Task: estimate the DFT (r2SCAN) result for an O atom (bonded to 2 In and 2 Zn; 3.73 Å from the defect) at an O vacancy with one H 2.2 Å away (charge -1; as H on metal; the missing O was bonded to 2 Ga and 1 Zn; the metals nearest to the vacant site are Ga at 1.6 Å, Ga at 1.6 Å, Zn at 2.1 Å, Ga at 3.2 Å and Zn at 3.4 Å) in amorphous InGaZnO4 (cooled at 3 K/ps) (remark: such values missed their lab check; a learned potential made the glass; metals trap two of the electrons, and in HSE06 such forms are almost never as stable as charge +1).
Answer: quadrupole coupling C_Q of ¹⁷O -1.53 MHz and field-gradient asymmetry η 0.05